Lu1 O6 Sc1 Y2 (P2_1/c) was studied in r2SCAN, where its cell volume per atom equals 13 Å³/atom.
Within r2SCAN, Al3 In2 Sb5 (I-4m2) is found to have a lattice parameter along the a axis of 4.468 Å and a unit-cell edge length c of 31.67 Å.
Within r2SCAN, neutral antisite tin on the selenium sublattice (SnSe) (next to 2 Ge and 1 Sn) in a sheet of Ge6 Se8 Sn1 (calculated in a cell of 30 atoms) is found to have a valence band maximum below the vacuum level of 5.0 eV.
Within HSE06, manganese on the silver site (MnAg) (3-fold site) in Ag5 Bi2 O6 (P-31m) (1-in-15 replacement) is found to have a substitution energy E_sub of -3.6 eV.
Within r²SCAN+rVV10, the neutral zinc vacancy (VZn) in Be1 S2 Zn1 (I-42d) (calculated in a cell of 32 atoms) is found to have a total spin magnetic moment of the cell of 1.999 μ_B and a largest on-site spin moment of 0.303 μ_B.
Within r2SCAN, oxygen on the fluorine site (OF) (site 1 of 3) in a sheet of F7 In3 Se1 (1-in-21 replacement) is found to have a lattice parameter along the a axis of 6.782 Å, a geometric thickness (center to center of the outermost atoms) of 2.993 Å, an average distance from the dopant site to its 3 nearest neighbors of 2.098 Å and a relative change in area per atom of -1.946 %.
Mo1 N32 Pt15 (R-3) was studied in LDA (remark: doubtful: the moment doesn't fit the electron count, so bands are partly filled on this k-mesh), where its largest on-site spin moment equals 1.752 μ_B.
Within MACE-MPA-0 (machine-learned potential), B1 C3 Fe1 Mn3 (Pm) is found to have a Voigt–Reuss–Hill shear modulus of 96.24 GPa, an isotropic Young's modulus in the Voigt–Reuss–Hill (VRH) scheme of 246.7 GPa, a Γ-point frequency of the computational cell's topmost phonon branch of 639.1 cm⁻¹, an isotropic Poisson ratio (VRH) of 0.281, a longitudinal wave velocity of the polycrystalline aggregate of 6.737 km/s and a polycrystalline shear wave velocity of 3.716 km/s.
A (001) slab of O4 Si1 Sr2 (Fddd) (9.7 Å thick film) was studied in PBEsol, where its electron affinity (EA) equals 2.3 eV.
A two-dimensional crystal of Bi2 S3 Sb2 Se3 (Pmc2_1) (thickness 1 layer) was studied in HSE06+D3(BJ) (remark: doubtful: it includes the strain energy of another functional's geometry), where its formation enthalpy equals -0.2 eV/atom.
Zr substituting for Ca in CaIr2Sn2 (Cmme) (1 in 6) was studied in rev-vdW-DF2 (remark: doubtful: it includes the strain energy of another functional's geometry), where its substitution energy E_sub equals 0.6 eV.
Within PBEsol, As1 Ca1 Zn1 (C2/m) is found to have a cell volume per atom of 22 Å³/atom.
Ni2 Te3 Ti1 (P2_1/m) was studied in rVV10, where its DOS within ~0.4 eV of E_F equals 0.850 states/eV per atom.
Al3 Ba3 Ga2 (P6_3/mmc) was studied in MS0, where its DOS within ~0.4 eV of E_F equals 0.404 states/eV per atom.
Within HISS, As1 Au2 Rb1 S4 (I222) is found to have an electron band mass of 0.56 m₀.
Within PBEsol, Bi2 Pd5 Sr1 (Immm) is found to have a cell volume per atom of 21 Å³/atom.